Simulation summary

Task: estimate the SevenNet-0 (machine-learned potential) result for Sn4Ge4SeSTe6 (space group P-1, no. 2).
Answer: Debye temperature (elastic) 222.1 K